crystal; symmetry; case; method; remark; result
Br2Ga3SbSe2; Imm2; -; HSE06+D3; -; theoretical energy band gap 1.70 eV
GePoTi; P4/nmm; -; r2SCAN meta-GGA; -; electron-phonon resistivity at 300 K 20.1 μΩ·cm
HfF4; C2/c; temperature: 300; Boltzmann equation in r2SCAN; -; "average κ_L (r2SCAN, 300 K) 2.7 W m⁻¹ K⁻¹; r2SCAN BTE phonon thermal conductivity κ_ph in the direction of poorest heat conduction at 300 K 2.26 W m⁻¹ K⁻¹; lattice thermal conductivity anisotropy ratio κ_max/κ_min at 300 K (BTE, r2SCAN) 1.38; r2SCAN Boltzmann-equation mean phonon linewidth relative to frequency at 300 K 4.0 %; fraction of the phonon thermal conductivity carried by interband tunneling at 300 K (r2SCAN BTE) 28 %"
Zr2O3(CNO)2; P-1; -; r2SCAN+rVV10; without LO-TO splitting; highest optical phonon frequency at Γ 2265 cm⁻¹
SrAsH; R3m; -; r2SCAN meta-GGA; -; theoretical energy band gap 1.01 eV
Ag2S4TiZn; I-4; -; r2SCAN+rVV10; -; "D_calc 4.42 g cm⁻³; formation energy with respect to competing phases 43 meV per atom; atomisation energy per atom 3.96 eV per atom"
molybdenum sulfoselenide; P-6m2; -; r2SCAN+D4; -; electron band mass 0.63 mₑ
CsCuHfSe3; Cmcm; -; r2SCAN+rVV10 with independent particles and HSE06's gap, where absorption reaches 1 per μm; -; photon energy at which the absorption coefficient reaches 1 μm⁻¹ 1.18 eV
Ag6HgS7; R3; -; r2SCAN meta-GGA; -; magnetic moment per atom 0.00 Bohr magnetons per atom
AlLiSe4Sn; I-4; -; r2SCAN+rVV10; -; cell volume per atom 26.0 Å³ per atom
Ba2O6TeTl; I4/m; -; r2SCAN, for the best-conducting or the mean polarisation; -; "photon energy at which the interband ε_2 reaches 1 for the best-conducting or the mean polarization 1.99 eV; energy of the first plasmon for the polarisation of highest conductivity or averaged over polarisations 1.24 eV"
Mg2P2Sr; P-3m1; -; DD-r2SCANH with spin-orbit coupling; -; theoretical energy band gap 2.48 eV
Zr3V3Ga8; Immm; -; r2SCAN meta-GGA; -; E_f -0.44 eV per atom
B2 LiPd; -; -; r2SCAN meta-GGA; -; magnetic moment per atom 0.00 Bohr magnetons per atom
FNNb2O6; Cm; -; r2SCAN meta-GGA; -; magnetic moment per atom 0.00 Bohr magnetons per atom
AgAuBr4; I4/mcm; -; optB86b-vdW; -; cell volume per atom 27.2 Å³ per atom